DD-r2SCAN run on alpha-Al2O3, interstitial Ru atom, total magnetic moment 1 μB for q = +3 and 0 μB for q = +2, metastable configuration at q = +2 (remark: from an extrapolated curve; such barriers missed their lab check, and real ones can be far lower) finished: classical capture barrier from the configuration-coordinate curves (hole capture at charge +2) = 1.15 eV
r2SCAN+rVV10 run on one Ru atom on free-standing monolayer 1H-WS2 with a vacancy of one W and three of its S neighbours (cut from the upper face), where it lands from above (remark: this method missed its lab check) finished: height above the sheet's mid-plane = -0.04 Å
ωB97M-V without VV10//ωB97X-D3(BJ) run on gaseous ZrH(NHMe)3, name: hydridotris(methylamido)zirconium finished: dipole moment = 2.46 D
rev-vdW-DF2 run on BN monolayer on a polar CuInP2Se6 monolayer, BN(√7×√7)/polar layer(1×1), interlayer twist 19°, polar layer strained to commensurability, its Cu-free face at the interface, its dipole away from the interface (remark: not checked against measurements) finished: valence band offset (BN's edge minus the polar layer's) = -0.102 eV, valence band edge of BN relative to the vacuum below the polar layer = -5.876 eV
HSE06 on r2SCAN geometries run on amorphous InGaZnO4 of low density (5.24 g/cm³), O atom (neighbours Ga at 1.78 Å (which has 2 O), Zn at 1.94 Å (4 O), Zn at 1.96 Å (4 O); 2.9 Å from the defect) at an O vacancy holding one H (charge 0; as H on metal; the missing O was bonded to 2 Ga and 1 Zn; nearest metals Ga at 1.7 Å, Ga at 1.8 Å, Zn at 3.1 Å, Zn at 3.4 Å and In at 3.8 Å) (remark: a learned potential made the glass; this form is never the stable one in HSE06) finished: net s spin on the atom (in its PAW sphere) = 0.003 electrons, net p spin on the atom (in its PAW sphere) = 0.064 electrons
HSE06 (partly with r2SCAN force constants) + T-matrix and Boltzmann transport run on 3C-SiC, Si-site Hf, charge state 0, 1×10²⁰ defects per cm³ (remark: the same calculation in r2SCAN missed its lab check; from a small supercell, whose images affect the defect strongly) finished: lattice thermal conductivity at 300 K (with only the defect's mass change) = 183 W/(m K), lattice thermal conductivity at 300 K (with only the defect's force-constant change) = 302 W/(m K)
rev-vdW-DF2 with spin-orbit coupling run on 3-layer MoSe2 with AbA BaB AbA stacking, stacking order: bottom → top, anions: uppercase (remark: not checked against measurements) finished: share of the conduction band minimum on layer 2 from the bottom = 52 %, share of the conduction band minimum on layer 3 from the bottom = 24 %
ωB97M-V/SMD//B3LYP-D4 run on the aqueous cleavage of the Ga-N bond of Ga(OH)2(H2O)-NHGa(OH)2(H2O) (a cluster model of GaN) by HBr, 3 further explicit waters, etchant at 1 mol/L, its parts already together, a path on which the metal first binds the new group (remark: this method missed its lab check; includes the metal's uptake of water; the metal may hold too few waters; forms with a further bridge, which can be much lower, were left out) finished: Gibbs energy of the reactant complex relative to the separated reactants (25 °C) = -28.0 kJ/mol, Gibbs energy of the first transition state relative to the separated reactants (Ga-Br forms, 25 °C) = -17.8 kJ/mol, Gibbs energy of the intermediate relative to the separated reactants (with the bond whole and a new group other than water on the metal, 25 °C) = -46.0 kJ/mol, Gibbs energy of the second transition state relative to the separated reactants (Ga-N breaks, 25 °C) = 10.8 kJ/mol, Gibbs energy of the product complex relative to the separated reactants (25 °C) = -60.1 kJ/mol
r2SCAN molecular dynamics run on cubic GaAs (space group F-43m, no. 216), As primary knock-on atom (PKA), one simulation of a primary knock-on atom with 4 bonds to gallium, 0 K cell of 144 atoms, launched with 11.9 eV roughly 3° off [111] and 68° from head-on toward a bonded neighbor, launch line passing 2.1 Å from the gallium atom 4.2 Å ahead finished: potential energy over the perfect crystal's (at 7.1 fs) = 0.62 eV, potential energy over the perfect crystal's (at 9.18 fs) = 0.92 eV, potential energy over the perfect crystal's (at 13.44 fs) = 1.55 eV, potential energy over the perfect crystal's (at 17.84 fs) = 2.12 eV, potential energy over the perfect crystal's (at 27.03 fs) = 3.19 eV, potential energy over the perfect crystal's (at 39.6 fs) = 5.33 eV
TASK run on an O vacancy near the interface of amorphous SiO2 on amorphous InGaZnO4 (model 2), 4.4 Å into the amorphous SiO2 from interface 2, at a site bonded to 2 Si (remark: one site in one model; shallow levels aren't counted) finished: stable charge with the Fermi level at the VBM of amorphous InGaZnO4 = 2 e, stable charge with the Fermi level at the CBM of amorphous InGaZnO4 = 0.00 e
RPBE run on S on the Si site at the Σ11 (113)[1-10] symmetric tilt grain boundary in fluorite CoSi2, one impurity atom per 0.94 nm² (remark: not checked against measurements; the fracture surfaces are metastable) finished: Rice-Wang change in the work of separation per solute atom (negative if embrittling) (solute at its most stable site on either fracture surface) = -1.76 eV
HISS run on monoclinic ZrO2, Zr-site Co, spin state with total moment 5 μB for defect charge +2 and 4 μB for defect charge +1 (remark: the same atoms are lower as another defect; the spin is unsure; the host also self-traps holes; such barriers missed their lab check, and real ones can be far lower) finished: classical capture barrier from the configuration-coordinate curves (hole capture at charge +1) = 0.06 eV, Marcus capture barrier (hole capture at charge +1) = 0.09 eV
DFT (r2SCAN) run on cubic AlRu (space group Pm-3m, no. 221), free-standing (110) nanofilm (thickness 0.63 nm), 3-atomic-layer film with current flowing along [001] at 300 K (remark: not checked against measurements) finished: ballistic conductance per width (Fermi level shifted by -0.2 eV) = 8.88 G₀/nm, ballistic conductance per width (Fermi level shifted by -0.1 eV) = 8.09 G₀/nm, ballistic conductance per width (Fermi level shifted by +0.1 eV) = 8.94 G₀/nm, ballistic conductance per width (Fermi level shifted by +0.2 eV) = 7.39 G₀/nm
hybrid DFT (HSE06) run on wurtzite GaN (space group P63mc), interstitial Rh, net spin 1 μB at charge 0 and 0 μB at charge -1, in a metastable form at charge 0 (remark: such values missed their lab check) finished: emission width at 0 K (hole capture at charge -1) = 0.42 eV
r2SCAN ΔSCF on r2SCAN+rVV10 geometries run on clean (001) face of TiSi2 in the C54 structure, C atom (bonded to 3 H and C, and to Ti of the surface; one of 2 alike) of intact adsorbed GaEt3, θ = 0.64 nm⁻² (remark: not checked against measurements; the thin slab distorts; the surface is metastable, as it has a lower form; at best metastable, as a reacted form is lower) finished: core-level C 1s binding-energy shift (relative to C bonded to 3 H and C in gaseous GaEt3, after adding the adsorbate-free surface's work function) = -1.56 eV, initial-state part of the C 1s shift (relative to C bonded to 3 H and C in gaseous GaEt3, after adding the adsorbate-free surface's work function) = 0.90 eV, final-state (screening) part of the C 1s shift (relative to C bonded to 3 H and C in gaseous GaEt3, after adding the adsorbate-free surface's work function) = -2.46 eV
ωB97M-V//ωB97X-D3(BJ) run on protolysis reaction TiI4(g) + (CH3)2NNH2(g) → Ti(CH3N(CH3)NH)I3(g) + HI(g) finished: Eckart tunneling factor at the highest transition state (100 °C) = 1, Eckart tunneling factor at the highest transition state (200 °C) = 1, Eckart tunneling factor at the highest transition state (300 °C) = 1, Eckart tunneling factor at the highest transition state (400 °C) = 1
PBE0-D3(BJ)//ωB97X-D3(BJ) run on gaseous CrCp2, name: bis(cyclopentadienyl)chromium (remark: the singlet is spin-contaminated, so the true gap is probably about twice this) finished: electronic energy of the singlet relative to the triplet = 0.45 eV
r2SCAN+rVV10 run on rutile TiO2, (111) film clamped to the lattice of RhO2, space group C2/m (remark: not checked against measurements; its symmetry isn't settled) finished: mean bond length of Ti = 1.943 Å, shortest bond of Ti = 1.885 Å, effective coordination number of Ti = 5.9, largest displacement of Ti from its ideal site = 0.13 Å, largest displacement of O from its ideal site = 0.02 Å
PBEsol on HSE06 geometries run on w-AlN, interstitial H atom complexed with a N self-interstitial, charge +1, spin 1/2, about C1 symmetry, nucleus: N with 1 N at 1.34 Å and 2 Al at 1.85 to 1.86 Å, part of the defect and with the most spin finished: isotropic ¹⁴N hyperfine coupling a = 14.0 MHz, axial ¹⁴N hyperfine coupling b (A∥ = a + 2b) = 29.3 MHz, quadrupole coupling eQVzz/h of ¹⁴N = -4.49 MHz, net spin on the atom (in its Voronoi cell) = 0.556 electrons
HSE06 on r2SCAN geometries run on non-crystalline In–Ga–Zn oxide with [In]:[Ga]:[Zn] = 5:1:6, O atom (bonded to 1 In and 2 Ga at 1.85 to 2.17 Å), melt-quench model no. 2, without defects (remark: such values missed their lab check; a learned potential made the glass) finished: quadrupole coupling C_Q of ¹⁷O = 3.72 MHz
r2SCAN + T-matrix and Boltzmann transport run on diamond cubic Si (space group Fd-3m, no. 227), substitutional Au, -1 charge state, excluding phonon scattering by free carriers (remark: this method missed its lab check on dopants that give free carriers; rough, as its electronic state depends on the k-points; sensitive to a small gap between the defect's levels) finished: lattice thermal conductivity at 300 K (1e17 defects/cm³) = 161 W/(m K), lattice thermal conductivity at 300 K (1e18 defects/cm³) = 146 W/(m K), lattice thermal conductivity at 300 K (1e19 defects/cm³) = 104 W/(m K), lattice thermal conductivity at 300 K (1e20 defects/cm³) = 43.3 W/(m K)
ωB97M(2)//PBE0-D3(BJ) run on gas-phase reaction GaCl2(OSiH3) → GaCl2 + OSiH3 (remark: not checked against measurements) finished: bond dissociation enthalpy at 298 K = 436.1 kJ/mol
r2SCAN-D4//ωB97X-D3(BJ) run on the gas-phase dissociative electron attachment e⁻ + SiFI2 → SiFI⁻ + I (remark: not checked against measurements) finished: thermochemical threshold energy at 0 K = 0.39 eV
DFT (PBEsol) run on Y-doped m-ZrO2 (P21/c), 12.5 cat% Y, with 3.12% compensating O vacancies, fully relaxed, single Zr28Y4O62 SQS finished: shortest edge of the pseudocubic cell = 5.175 Å, middle edge of the pseudocubic cell = 5.222 Å, longest edge of the pseudocubic cell = 5.324 Å
ωB97M-V//PBE0-D3(BJ) run on the gas-phase reaction [Zr(NHMe)4]2 → 2 Zr(NHMe)4 (remark: not checked against measurements) finished: dissociation enthalpy at 298 K = 168.6 kJ/mol, Gibbs energy of reaction at 298 K and 1 bar = 90 kJ/mol, Gibbs energy of reaction at 500 K and 1 bar = 39 kJ/mol, Gibbs energy of reaction at 700 K and 1 bar = -10 kJ/mol
PBE0-D3(BJ)//ωB97X-D3(BJ) run on gas-phase dissociative ionization e⁻ + GeH2(py) → GeH2⁺ (as loosely held pieces) + pyridine + 2 e⁻, py: pyridine (remark: not checked against measurements) finished: thermochemical threshold energy at 0 K = 9.92 eV
HSE06 on r2SCAN geometries run on amorphous In-Ga-Zn oxide (In:Ga:Zn = 1:1:2), In atom (bonded to 4 O; to 5 O without the defect; 2.82 Å from the defect) at an O vacancy (charge +2; the missing O was bonded to 3 In and 1 Zn; nearest metals In at 2.1 Å, In at 2.2 Å, Zn at 2.4 Å, In at 2.8 Å and Zn at 3.5 Å) (remark: such values missed their lab check, which had only other elements; a learned potential made the glass; includes a lasting rearrangement of the glass) finished: quadrupole coupling C_Q of ¹¹⁵In = -416 MHz
r2SCAN+rVV10 run on clean NiAl(110), N atom (in C6H18N3Si; bonded to 2 C and Si) of reacted SiH(NMe2)3 (split into C6H18N3Si (on Al and Ni) and H (on Ni)), θ = 1.08 nm⁻² (remark: other products may be lower) finished: shortest bond length N-C = 1.44 Å, longest bond length N-C = 1.45 Å, bond length N-Si = 1.73 Å, height above the adsorbate-free surface's top heavy atom = 3.4 Å
HISS run on amorphous In2O3 containing an H_i defect, sample #5 (180 atoms), Fermi level at the CBM, relative to ½H2 (remark: a learned potential made the glass; the activation energy is too high, to judge by measurements) finished: lowest formation energy plus long-range migration barrier (charge +1) = 0.07 eV
DFT (PBEsol) run on cubic RuHfSb (space group F-43m, no. 216), cell and coordinates from the r²SCAN meta-GGA finished: mean Fermi velocity = 3.50 ×10⁵ m/s
B2GP-PLYP-D3(BJ)//ωB97X-D3(BJ) run on gaseous P(NMe2), name: (dimethylamido)phosphorus finished: electronic energy of the triplet relative to the singlet = 0.07 eV
scalar-relativistic ωB97M-V run on isolated Mn⁰–Cd⁰ atom pair, most stable electronic state found, E = 0 for the dissociated atoms (remark: not checked against measurements) finished: interaction energy (2.2 Å apart) = 1.885 eV, interaction energy (2.4 Å apart) = 0.950 eV, interaction energy (2.6 Å apart) = 0.455 eV, interaction energy (2.8 Å apart) = 0.194 eV, interaction energy (3 Å apart) = 0.059 eV